Calculated properties

formula; case; functional; remark; bottom of the ALD process temperature window, scan of 50–400 °C [°C]
thermal ALD of NiAl on Al/Ni-terminated NiAl(110) from Ni(iPr-amd)2, then Al(N(CH3)2)3, then H2; doses: 10 Pa for 2 s then 100 Pa for 10 s then 100 Pa for 10 s, with 5 s purges, iPr-amd: N,N'-diisopropylacetamidinate; a mean-field microkinetic model on r2SCAN+rVV10//rev-vdW-DF2 (worse than guessing on published processes); "this model missed its lab check; the window may not be saturated; the precursor already loosens a ligand as it lands; the model has no sink for the precursor's carbon, so any that stays limits growth"; 375
plasma-free ALD of Co from Co(C5H4Et)2 and N₂O on Co(0001); doses: 10 Pa for 2 s then 100 Pa for 10 s, with 5 s purges; a mean-field microkinetic model on r2SCAN+rVV10//rev-vdW-DF2 (worse than guessing on published processes); "this model missed its lab check; the model has no sink for the precursor's carbon, so any that stays limits growth; saturation is unsure, as dense layers rebuild the surface"; 350
thermal ALD of NiSi on Ni/Si-terminated NiSi(010) (axes b < a < c) from Ni(tmeda)Cl₂, then SiH₂I₂; doses: 10 Pa for 2 s then 100 Pa for 10 s, with 5 s purges, tmeda: tetramethylethylenediamine; a mean-field microkinetic model on optB88-vdW//rev-vdW-DF2 (worse than guessing on published processes); "this model missed its lab check; growth from the precursor alone may be false; the model has no sink for the precursor's carbon, so any that stays limits growth; some by-products' volatility is assumed; saturation is unsure, as dense layers rebuild the surface; a dose's limit may be the assumed depth at some temperatures"; 200